Computed values

Within SCAN, orthorhombic TaCoCuAl (space group Pmm2) (remark: doubtful: it includes the strain energy of another functional's geometry) is found to have a formation enthalpy of 0.0 eV per atom.